Calculated properties

Within DFT-PBEsol, In5GaP5As (space group P3m1) is found to have an atomic volume of 24.9 Å³ per atom.

Within DFT-PBEsol, NbZrBa<sub>2</sub>O<sub>6</sub> (space group #225) (at 6 gigapascals) is found to have an atomic volume of 13.6 Å³ per atom.